The reaction Al(NMe3)* + 3 F* → AlF3(NMe3)(g) at the added Al atom (originally bonded to 5 F) on α-AlF3(01-12) + 1 AlF3 (cell area 1.92 nm²) was studied in r2SCAN+rVV10 (remark: not checked against measurements; a state may be metastable), where its desorption energy of the volatile etch product equals 2.62 eV. The reaction Al(CO)2* + 3 F* → Al vacancy + AlF3(CO)2(g) at a top Al atom (originally bonded to 3 F and 3 O) on α-Al2O3(0001) slab with a fluorinated surface holding 10.2 F per nm² (reconstructed surface, 1.37 nm² cell) was studied in ωB97M-V//r2SCAN+rVV10 (remark: not checked against measurements; a state may be metastable; the starting site has a lower form; the surface has many rebuilt forms, and lower ones may exist), where its desorption energy of the volatile etch product equals 4.30 eV. Within r2SCAN+rVV10, the reaction Hf(NH2)3* + F* → Hf vacancy + HfF(NH2)3(g) at a top Hf atom (originally bonded to already come out onto the surface, 6.3 Å from its site, and has 6 F) on fluorinated m-HfO2(-111) with 18.3 F/nm² (reconstructed surface, 1.31 nm² cell) (remark: not checked against measurements; the surface has many rebuilt forms, and lower ones may exist; the surface is metastable, as it has a lower form) is found to have a desorption energy of the volatile etch product of 4.20 eV. The reaction Hf(NMe2)2* + 2 F* → Hf vacancy + HfF2(NMe2)2(g) at a top Hf atom (originally bonded to 6 F) on amorphous-phase HfF4 (cell area 1.39 nm²) was studied in r2SCAN+rVV10 (remark: not checked against measurements; one site of one small amorphous model), where its desorption energy of the volatile etch product equals 3.30 eV.